CeAg2Ge2 (I4/mmm) was studied in r2SCAN, where its Ge–Ge nearest-neighbor distance equals 2.44 Å, its minimum silver–germanium bond distance d$_{min}$ equals 2.65 Å and its minimum cerium–germanium bond distance d$_{min}$ equals 3.28 Å.
La$_2$Au$_3$Ge (Fmmm) was studied in r2SCAN, where its minimum gold–germanium bond distance d$_{min}$ equals 2.57 Å and its minimum lanthanum–gold bond distance d$_{min}$ equals 3.27 Å.